Calculated properties

cubic intermetallic TaMo₂ in Fd3̄m, no. 227 by HSE -> calculated band gap 0.0 eV
tetragonal intermetallic Y₂PtAl in P4/mmm, no. 123 by GGA-PBEsol -> formation energy -0.8 eV per atom
tetragonal intermetallic NbAu₄Ag in P4/mmm, no. 123 by MACE-MPA-0 (machine-learned potential) (remark: without LO-TO splitting) -> highest zone-center phonon frequency 184 cm⁻¹
ZrTiSi4 in Pmma, (100) surface, 7.2 Å film by r2SCAN+D3(BJ) -> density of states within about 0.2 eV of the Fermi level 0.395 states/eV per atom
Co4PtNi in P6/mmm by PET-OMat-S (machine-learned potential) (remark: without LO-TO splitting) -> highest zone-center phonon frequency 277 cm⁻¹
Ag7In in Fm-3m, Cd substituting for In, 1 in 4 by HSE (remark: doubtful) -> substitution energy 0.1 eV
orthorhombic magnesium manganese selenide (Mg₂MnSe₃) in Imm2, no. 44 by DFT-LDA (remark: not the ground state) -> net magnetic moment 0.8 μB per atom
La3AgAl3Ge2 in P31m, neutral Ge-on-Al antisite, 27-atom cell by r²SCAN -> density of states within about 0.4 eV of the Fermi level 0.401 states/eV per atom